Computed values

| compound | space group | system | functional | volume [Å^3/atom] |
|---|---|---|---|---|
| AgZn2InSe4 | Pm | - | r2SCAN | 25.3 |
| ordered WTe₁.₇₅S₀.₂₅ | #6 | - | rVV10 | 26.1 |
| Mg2Cd2ZnTe5 | Cm | - | PBEsol | 32.6 |
| Pb3MgSe4 | R-3m | -0.75% uniaxial strain along [1-100] | r2SCAN | 27.1 |
| Pt4In3Al | I4/mmm | - | PET-OMAD-S (machine-learned potential) | 16.7 |
| SrNbPSe2 | P4/mmm | - | MS-PBEl | 25.5 |
| Sn₂IrU | #71 | - | PBEsol | 22.3 |
| Ag₅Mn₃ | #10 | - | PBEsol | 15.7 |
| Pt8Al | I4/mmm | - | GFN1-xTB (tight binding) | 16.5 |
| InLi₆Ba₂ | #164 | uniaxially strained by +1.5% along [0001] | PET-OMat-S (machine-learned potential) | 28.9 |
| VSnS₃Se | #6 | - | rVV10 | 22.0 |
| MnCo2Pd9 | P4/mmm | - | HSE06 | 14.8 |
| PbCu₂BeTe₄ | #1 | - | PBEsol | 27.1 |
| InSeO₃F | #2 | - | SevenNet-0 (machine-learned potential) | 15.6 |
| Ca3Cu2Cd2P4 | P-3m1 | - | r2SCAN | 20.1 |
| IrBa₂O₄ | #139 | -1% biaxial strain parallel to (001) | HISS+SOC | 14.9 |